First-principles data

* amorphous In-Zn oxide (In:Zn = 1:5), Zn atom (bonded to 4 O at 1.91 to 2.04 Å) (the higher in coupling of 2 such), defect-free, quenched sample 3: LAK on r2SCAN geometries (remark: such values missed their lab check; a learned potential made the glass) C_Q(⁶⁷Zn) 23.9 MHz
* a-GaZnO (Ga:Zn = 1:2), Zn atom (bonded to 4 O; 2.83 Å from the defect) at interstitial H (charge -1; as H on metal; nearest metals Ga at 1.6 Å, Zn at 1.7 Å, Zn at 2.8 Å, Ga at 3.1 Å and Zn at 3.4 Å): LAK on r2SCAN geometries (remark: such values missed their lab check; a learned potential made the glass; usually not the lowest form at this charge; includes a lasting rearrangement of the glass) C_Q(⁶⁷Zn) -28.8 MHz
* a-InZnO (In:Zn = 1:1), Zn atom (bonded to 4 O; 3.65 Å from the defect) at an O vacancy holding one H (charge -1; as H on metal; the missing O was bonded to 1 In and 2 Zn; nearest metals Zn at 1.7 Å, Zn at 1.9 Å, In at 2.1 Å, Zn at 3.3 Å and Zn at 3.5 Å): r2SCAN (remark: such values missed their lab check; a learned potential made the glass; it may ionize in a larger cell; metals trap two of the electrons, and in HSE06 such forms are almost never as stable as charge +1) C_Q(⁶⁷Zn) 27.3 MHz, ηQ 0.38
* a-InZnO (In:Zn = 1:2), Zn atom (bonded to 4 O; 3.53 Å from the defect) at interstitial H (charge -1; as H on metal; nearest metals Zn at 1.6 Å, In at 2.2 Å, Zn at 2.4 Å, Zn at 3.1 Å and In at 3.3 Å): r2SCAN (remark: such values missed their lab check; a learned potential made the glass; usually not the lowest form at this charge) C_Q(⁶⁷Zn) 29.4 MHz, ηQ 0.15
* amorphous 1:3:6 indium-gallium-zinc oxide, Zn atom (bonded to 4 O; 3.79 Å from the defect) at an O vacancy (charge +2; the missing O was bonded to 1 In and 3 Zn; nearest metals Zn at 2.2 Å, Zn at 2.2 Å, Zn at 2.3 Å, In at 2.4 Å and Zn at 3.0 Å): LAK on r2SCAN geometries (remark: such values missed their lab check; a learned potential made the glass; includes a lasting rearrangement of the glass) C_Q(⁶⁷Zn) 25.8 MHz
* a-InZnO (In:Zn = 1:3), Zn atom (bonded to 4 O; 2.77 Å from the defect) at interstitial H (charge +1; as a hydroxyl; nearest metals Zn at 2.3 Å, Zn at 2.5 Å, Zn at 2.5 Å, Zn at 2.5 Å and In at 2.6 Å): HSE06 on r2SCAN geometries (remark: such values missed their lab check; a learned potential made the glass) C_Q(⁶⁷Zn) 5.4 MHz
* a-GaZnO (Ga:Zn = 1:5), Zn atom (neighbours O at 1.94 and 2.13 Å; H at 1.70 Å; nearest metal Zn at 2.43 Å; 1.61 Å from the defect) at an O vacancy with one H 2.4 Å away (charge -1; as H on metal; the missing O was bonded to 4 Zn; the metals nearest to the vacant site are Zn at 1.6 Å, Zn at 1.6 Å, Zn at 1.8 Å, Zn at 2.3 Å and Zn at 3.2 Å): r2SCAN (remark: such values missed their lab check; a learned potential made the glass; the structure isn't a minimum in HSE06; it may ionize in a larger cell; metals trap two of the electrons, and in HSE06 such forms are almost never as stable as charge +1) C_Q(⁶⁷Zn) 15.8 MHz, ηQ 0.64
* amorphous 1:1:4 indium-gallium-zinc oxide, Zn atom (bonded to 4 O; 3.90 Å from the defect) at an O vacancy holding one H (charge +1; as H on metal; the missing O was bonded to 2 Ga and 2 Zn; nearest metals Ga at 1.8 Å, Ga at 1.9 Å, Zn at 2.5 Å, Zn at 2.7 Å and Zn at 3.3 Å): LAK on r2SCAN geometries (remark: such values missed their lab check; a learned potential made the glass; includes a lasting rearrangement of the glass) C_Q(⁶⁷Zn) -10.8 MHz